Relaxed structures from a DFT study of the etch step (*Si)2(*SiI)SiI + Cl(g) → (*Si)2SiICl + *SiI• (Cl• breaking the Si-Si dimer bond) on Si(100)-(2×1), with one I on each dimer atom

They can include metastable forms and reference structures, such as a clean host or a free molecule. Learned potentials proposed many of the starting structures, and made any amorphous part.

A slab (ClH16I8Si56, net moment 1 μB), relaxed in r2SCAN+rVV10 with the first 32 atoms held:
81
Lattice="10.8715 0 0 0 10.8715 0 0 0 27.5" pbc="T T F"
H 0.806 0.806 6.005
H 6.239 0.804 6
H 1.912 1.912 6.005
H 7.35 1.914 6
H 3.524 3.524 6.005
H 8.957 3.522 6
H 4.63 4.63 6.005
H 10.068 4.632 6
H 0.804 6.239 6
H 6.242 6.242 6.005
H 7.348 7.348 6.005
H 1.914 7.35 6
H 3.522 8.957 6
H 8.959 8.959 6.005
H 4.632 10.068 6
H 10.066 10.066 6.005
Si 0 0 6.928
Si 5.436 0 6.928
Si 2.718 2.718 6.928
Si 8.154 2.718 6.928
Si 0 5.436 6.928
Si 5.436 5.436 6.928
Si 2.718 8.154 6.928
Si 8.154 8.154 6.928
Si 4.077 1.359 8.287
Si 9.513 1.359 8.287
Si 1.359 4.077 8.287
Si 6.795 4.077 8.287
Si 4.077 6.795 8.287
Si 9.513 6.795 8.287
Si 1.359 9.513 8.287
Si 6.795 9.513 8.287
Si 5.456 2.7 9.637
Si 10.85 2.74 9.633
Si 0.023 8.131 9.634
Si 5.414 8.174 9.633
Si 8.13 0.023 9.652
Si 8.177 5.41 9.652
Si 2.696 5.46 9.653
Si 2.741 10.848 9.652
Si 1.35 1.366 10.917
Si 4.081 4.072 10.928
Si 6.783 6.798 10.919
Si 9.52 9.502 10.917
Si 6.783 1.372 11.079
Si 9.526 4.064 11.081
Si 1.351 6.806 11.082
Si 4.091 9.501 11.079
Si 10.869 -0.001 12.234
Si 2.714 2.715 12.242
Si 8.154 8.145 12.232
Si 5.437 5.438 12.254
Si 5.432 0.004 12.477
Si 8.154 2.717 12.479
Si 0.005 5.434 12.479
Si 2.721 8.158 12.482
Si 9.558 1.265 13.719
Si 3.98 1.403 13.726
Si 1.456 4.036 13.729
Si 6.756 4.167 13.73
Si 4.11 6.704 13.747
Si 9.426 6.836 13.719
Si 6.904 9.481 13.706
Si 1.321 9.616 13.717
Si 5.931 7.698 14.839
Si 0.447 2.267 14.864
Si 4.993 3.161 14.874
Si 10.431 8.605 14.851
Si 2.149 0.57 14.998
Si 3.286 4.857 15.009
Si 7.609 5.989 14.997
Si 8.73 10.3 14.985
I 0.453 7.7 16.94
I 5.857 2.244 16.965
I 10.374 3.087 16.965
I 4.88 8.477 16.969
I 2.376 0.336 17.425
I 3.027 5.012 17.448
I 7.782 5.801 17.441
I 8.37 10.39 17.401
Cl 5.393 9.634 19.38

A slab (ClH16I8Si56, net moment 1 μB), relaxed in r2SCAN+rVV10 with the first 32 atoms held:
81
Lattice="10.8715 0 0 0 10.8715 0 0 0 27.5" pbc="T T F"
H 0.806 0.806 6.005
H 6.239 0.804 6
H 1.912 1.912 6.005
H 7.35 1.914 6
H 3.524 3.524 6.005
H 8.957 3.522 6
H 4.63 4.63 6.005
H 10.068 4.632 6
H 0.804 6.239 6
H 6.242 6.242 6.005
H 7.348 7.348 6.005
H 1.914 7.35 6
H 3.522 8.957 6
H 8.959 8.959 6.005
H 4.632 10.068 6
H 10.066 10.066 6.005
Si 0 0 6.928
Si 5.436 0 6.928
Si 2.718 2.718 6.928
Si 8.154 2.718 6.928
Si 0 5.436 6.928
Si 5.436 5.436 6.928
Si 2.718 8.154 6.928
Si 8.154 8.154 6.928
Si 4.077 1.359 8.287
Si 9.513 1.359 8.287
Si 1.359 4.077 8.287
Si 6.795 4.077 8.287
Si 4.077 6.795 8.287
Si 9.513 6.795 8.287
Si 1.359 9.513 8.287
Si 6.795 9.513 8.287
Si 8.132 0.023 9.633
Si 8.177 5.413 9.635
Si 2.695 5.457 9.633
Si 2.738 10.852 9.636
Si 5.46 2.694 9.652
Si 10.849 2.74 9.653
Si 0.023 8.13 9.653
Si 5.412 8.177 9.651
Si 1.365 1.352 10.926
Si 4.064 4.081 10.915
Si 6.802 6.787 10.917
Si 9.506 9.525 10.918
Si 6.812 1.35 11.081
Si 9.503 4.087 11.084
Si 1.369 6.779 11.082
Si 4.066 9.524 11.078
Si 10.869 0 12.246
Si 2.717 2.721 12.245
Si 5.434 5.43 12.229
Si 8.154 8.156 12.234
Si 5.436 0.005 12.473
Si 8.162 2.716 12.488
Si 0.002 5.43 12.487
Si 2.715 8.154 12.474
Si 9.616 1.317 13.743
Si 4.039 1.454 13.719
Si 1.402 3.977 13.742
Si 6.691 4.116 13.718
Si 4.161 6.739 13.709
Si 9.474 6.899 13.718
Si 6.845 9.433 13.716
Si 1.267 9.554 13.722
Si 7.71 5.88 14.849
Si 2.295 0.428 14.87
Si 3.173 4.981 14.879
Si 5.994 7.592 14.942
Si 8.611 10.417 14.877
Si 0.591 2.131 15.009
Si 4.873 3.276 14.998
Si 10.314 8.716 14.999
I 8.653 4.928 16.905
I 3.187 10.351 16.943
I 7.713 0.375 16.992
I 2.38 5.899 16.997
I 5.092 3.039 17.431
I 10.531 8.476 17.432
I 0.403 2.338 17.453
I 5.887 7.648 17.456
Cl 4.306 8.418 19.507

A slab (ClH16I8Si56, net moment 1 μB), relaxed in r2SCAN+rVV10 with the first 32 atoms held:
81
Lattice="10.8715 0 0 0 10.8715 0 0 0 27.5" pbc="T T F"
H 0.806 0.806 6.005
H 6.239 0.804 6
H 1.912 1.912 6.005
H 7.35 1.914 6
H 3.524 3.524 6.005
H 8.957 3.522 6
H 4.63 4.63 6.005
H 10.068 4.632 6
H 0.804 6.239 6
H 6.242 6.242 6.005
H 7.348 7.348 6.005
H 1.914 7.35 6
H 3.522 8.957 6
H 8.959 8.959 6.005
H 4.632 10.068 6
H 10.066 10.066 6.005
Si 0 0 6.928
Si 5.436 0 6.928
Si 2.718 2.718 6.928
Si 8.154 2.718 6.928
Si 0 5.436 6.928
Si 5.436 5.436 6.928
Si 2.718 8.154 6.928
Si 8.154 8.154 6.928
Si 4.077 1.359 8.287
Si 9.513 1.359 8.287
Si 1.359 4.077 8.287
Si 6.795 4.077 8.287
Si 4.077 6.795 8.287
Si 9.513 6.795 8.287
Si 1.359 9.513 8.287
Si 6.795 9.513 8.287
Si 5.459 2.696 9.633
Si 10.848 2.741 9.635
Si 0.021 8.131 9.633
Si 5.416 8.173 9.635
Si 8.131 0.023 9.653
Si 8.176 5.413 9.653
Si 2.693 5.46 9.652
Si 2.741 10.848 9.651
Si 1.351 1.367 10.917
Si 4.089 4.073 10.915
Si 6.789 6.802 10.925
Si 9.52 9.501 10.92
Si 6.786 1.374 11.082
Si 9.522 4.067 11.084
Si 1.342 6.803 11.082
Si 4.088 9.501 11.078
Si 2.718 2.724 12.228
Si 5.437 5.433 12.244
Si 8.156 8.153 12.245
Si 0.002 10.87 12.236
Si 8.153 2.723 12.488
Si 10.863 5.437 12.489
Si 2.718 8.149 12.473
Si 5.439 10.87 12.474
Si 9.553 1.255 13.721
Si 3.993 1.416 13.705
Si 1.461 4.037 13.719
Si 6.753 4.177 13.74
Si 4.115 6.698 13.719
Si 9.41 6.837 13.742
Si 6.887 9.471 13.722
Si 1.312 9.593 13.719
Si 2.164 0.562 14.944
Si 0.445 2.272 14.853
Si 4.982 3.173 14.875
Si 5.859 7.724 14.869
Si 10.415 8.608 14.876
Si 3.282 4.876 14.997
Si 7.564 6.021 15.009
Si 8.712 10.308 15
I 10.379 3.217 16.913
I 4.969 8.673 16.943
I 5.769 2.247 16.991
I 0.438 7.767 16.989
I 3.064 5.108 17.43
I 8.493 10.545 17.433
I 2.284 0.481 17.463
I 7.749 5.808 17.453
Cl 3.937 10.717 19.506

A slab (ClH16I8Si56, net moment 1 μB), relaxed in r2SCAN+rVV10 with the first 32 atoms held:
81
Lattice="10.8715 0 0 0 10.8715 0 0 0 27.5" pbc="T T F"
H 0.806 0.806 6.006
H 6.239 0.804 6
H 1.912 1.912 6.006
H 7.35 1.914 6
H 3.524 3.524 6.006
H 8.957 3.522 6
H 4.63 4.63 6.006
H 10.068 4.632 6
H 0.804 6.239 6
H 6.242 6.242 6.006
H 7.348 7.348 6.006
H 1.914 7.35 6
H 3.522 8.957 6
H 8.959 8.959 6.006
H 4.632 10.068 6
H 10.066 10.066 6.006
Si 0 0 6.928
Si 5.436 0 6.928
Si 2.718 2.718 6.928
Si 8.154 2.718 6.928
Si 0 5.436 6.928
Si 5.436 5.436 6.928
Si 2.718 8.154 6.928
Si 8.154 8.154 6.928
Si 4.077 1.359 8.287
Si 9.513 1.359 8.287
Si 1.359 4.077 8.287
Si 6.795 4.077 8.287
Si 4.077 6.795 8.287
Si 9.513 6.795 8.287
Si 1.359 9.513 8.287
Si 6.795 9.513 8.287
Si 5.466 2.688 9.639
Si 8.158 5.42 9.622
Si 0.01 8.143 9.646
Si 2.727 10.855 9.632
Si 8.136 0.026 9.653
Si 0.003 2.736 9.651
Si 2.697 5.463 9.651
Si 5.423 8.155 9.656
Si 4.09 4.069 10.912
Si 9.51 9.518 10.949
Si 1.385 1.356 10.96
Si 9.508 4.104 11.019
Si 6.79 6.753 10.959
Si 4.052 9.509 11.039
Si 6.803 1.369 11.09
Si 1.343 6.808 11.076
Si 0.005 0.007 12.285
Si 2.782 2.72 12.272
Si 5.44 5.362 12.296
Si 8.143 8.139 12.26
Si 8.193 2.77 12.442
Si 10.799 5.481 12.442
Si 5.395 10.859 12.426
Si 2.692 8.183 12.464
Si 1.31 3.97 13.59
Si 9.552 1.327 13.73
Si 4.12 6.726 13.66
Si 6.778 9.423 13.672
Si 4.099 1.431 13.771
Si 6.815 4.135 13.796
Si 9.464 6.94 13.806
Si 1.309 9.613 13.796
Si 2.707 5.28 14.844
Si 0.494 2.205 14.939
Si 5.866 7.616 14.932
Si 8.521 10.404 14.851
Si 2.278 0.561 14.962
Si 5.892 2.398 15.045
Si 7.669 6.014 14.991
Si 10.32 8.836 15.019
Cl 3.638 3.964 16.128
I 1.251 6.376 16.424
I 7.457 10.461 17.058
I 3.199 0.359 17.233
I 10.688 2.702 17.237
I 4.893 7.681 17.194
I 8.405 6.04 17.342
I 6.35 2.933 17.44
I 10.815 9.314 17.437

A slab (ClH16I8Si56, net moment 1 μB), relaxed in r2SCAN+rVV10 with the first 32 atoms held:
81
Lattice="10.8715 0 0 0 10.8715 0 0 0 27.5" pbc="T T F"
H 0.806 0.806 6.005
H 6.239 0.804 6
H 1.912 1.912 6.005
H 7.35 1.914 6
H 3.524 3.524 6.005
H 8.957 3.522 6
H 4.63 4.63 6.005
H 10.068 4.632 6
H 0.804 6.239 6
H 6.242 6.242 6.005
H 7.348 7.348 6.005
H 1.914 7.35 6
H 3.522 8.957 6
H 8.959 8.959 6.005
H 4.632 10.068 6
H 10.066 10.066 6.005
Si 0 0 6.928
Si 5.436 0 6.928
Si 2.718 2.718 6.928
Si 8.154 2.718 6.928
Si 0 5.436 6.928
Si 5.436 5.436 6.928
Si 2.718 8.154 6.928
Si 8.154 8.154 6.928
Si 4.077 1.359 8.287
Si 9.513 1.359 8.287
Si 1.359 4.077 8.287
Si 6.795 4.077 8.287
Si 4.077 6.795 8.287
Si 9.513 6.795 8.287
Si 1.359 9.513 8.287
Si 6.795 9.513 8.287
Si 8.13 0.024 9.641
Si 5.461 2.693 9.645
Si 8.163 5.419 9.622
Si 2.698 5.456 9.647
Si 0.019 8.134 9.641
Si 2.734 10.863 9.622
Si 10.865 2.738 9.665
Si 5.415 8.16 9.665
Si 4.08 4.073 10.926
Si 9.51 9.515 10.92
Si 1.415 1.371 10.951
Si 6.782 6.738 10.951
Si 6.796 1.357 11.081
Si 9.49 4.106 11.051
Si 1.356 6.798 11.074
Si 4.048 9.536 11.051
Si 8.156 8.12 12.222
Si 0.033 10.869 12.222
Si 2.805 2.711 12.311
Si 5.442 5.348 12.311
Si 5.391 0.011 12.452
Si 8.142 2.763 12.452
Si 10.831 5.465 12.457
Si 2.688 8.194 12.457
Si 9.616 1.353 13.622
Si 6.801 9.41 13.622
Si 1.355 3.981 13.653
Si 4.172 6.798 13.653
Si 4.126 1.456 13.848
Si 6.697 4.028 13.848
Si 9.441 6.897 13.775
Si 1.256 9.584 13.775
Si 8.566 10.46 14.683
Si 2.771 5.382 14.829
Si 2.26 0.497 14.909
Si 0.527 2.185 14.949
Si 7.656 5.893 14.909
Si 5.969 7.626 14.949
Si 10.23 8.796 14.998
Si 5.573 2.581 15.503
Cl 3.933 4.22 16.166
I 1.541 6.613 16.521
I 7.525 0.628 16.675
I 8.287 5.27 17.179
I 2.883 10.738 17.18
I 0.192 2.664 17.325
I 5.49 7.961 17.325
I 10.105 8.92 17.497
I 5.509 2.643 18.404

A slab (ClH16I8Si56), relaxed in r2SCAN+rVV10 with the first 32 atoms held:
81
Lattice="10.8715 0 0 0 10.8715 0 0 0 27.5" pbc="T T F"
H 0.806 0.806 6.005
H 6.239 0.804 6
H 1.912 1.912 6.005
H 7.35 1.914 6
H 3.524 3.524 6.005
H 8.957 3.522 6
H 4.63 4.63 6.005
H 10.068 4.632 6
H 0.804 6.239 6
H 6.242 6.242 6.005
H 7.348 7.348 6.005
H 1.914 7.35 6
H 3.522 8.957 6
H 8.959 8.959 6.005
H 4.632 10.068 6
H 10.066 10.066 6.005
Si 0 0 6.928
Si 5.436 0 6.928
Si 2.718 2.718 6.928
Si 8.154 2.718 6.928
Si 0 5.436 6.928
Si 5.436 5.436 6.928
Si 2.718 8.154 6.928
Si 8.154 8.154 6.928
Si 4.077 1.359 8.287
Si 9.513 1.359 8.287
Si 1.359 4.077 8.287
Si 6.795 4.077 8.287
Si 4.077 6.795 8.287
Si 9.513 6.795 8.287
Si 1.359 9.513 8.287
Si 6.795 9.513 8.287
Si 5.468 2.685 9.634
Si 10.857 2.726 9.63
Si 8.169 5.427 9.629
Si 2.686 5.468 9.634
Si 5.414 8.166 9.636
Si 2.74 10.859 9.635
Si 8.137 0.01 9.65
Si 0.016 8.144 9.65
Si 1.352 1.348 10.933
Si 4.077 4.076 10.884
Si 6.802 6.804 10.935
Si 9.512 4.077 11.032
Si 9.512 9.513 10.969
Si 6.788 1.338 11.084
Si 1.365 6.815 11.083
Si 4.076 9.513 11.058
Si 2.72 2.736 12.211
Si 5.437 5.413 12.211
Si 8.133 8.156 12.303
Si 0.022 10.867 12.301
Si 8.186 2.699 12.426
Si 10.841 5.454 12.427
Si 2.715 8.189 12.482
Si 5.437 10.836 12.484
Si 1.381 4.019 13.642
Si 6.775 4.131 13.647
Si 3.911 1.344 13.662
Si 9.601 1.338 13.744
Si 4.244 6.81 13.655
Si 9.426 6.815 13.749
Si 1.274 9.541 13.824
Si 6.877 9.483 13.825
Si 5.324 2.717 14.844
Si 2.832 5.434 14.83
Si 2.138 0.505 15
Si 0.528 2.289 14.95
Si 7.629 5.861 14.952
Si 6.015 7.644 14.999
Si 10.284 8.6 14.996
Si 8.738 10.427 14.99
Cl 4.081 4.085 16.1
I 5.809 1.257 16.712
I 2.304 6.894 16.684
I 0.47 3.395 17.171
I 7.692 4.746 17.17
I 9.104 0.391 17.312
I 9.898 7.784 17.327
I 5.763 8.27 17.38
I 2.363 10.735 17.382
